Simulation summary

Crystal & Space group & Method & Bulk modulus [GPa] \\
\hline
tetragonal ZrAg$_{2}$Ga & I4/mmm, #139 & DFT-PBEsol & 119 \\
LaPdGaN & P4/nmm & DFT-HSE06 & 119 \\
cubic LiYCu$_{4}$ & F$\bar{4}$3m, #216 & DFT-PBEsol & 98 \\
tetragonal Lu$_{2}$Zr$_{2}$Ag & I4/mmm, #139 & DFT-PBEsol & 81 \\
Bi12SnO20 & I23 & DFT-PBEsol & 58 \\
trigonal TiV$_{3}$Mo$_{2}$C$_{3}$ & P3m1, #156 & MACE-MPA-0 (machine-learned potential) & 249 \\
ZrPtGe & P21/m & DFT-PBEsol & 138 \\
tetragonal manganese diantimonide (MnSb$_{2}$) & I4/mcm, #140 & DFT-HSE06 & 61 \\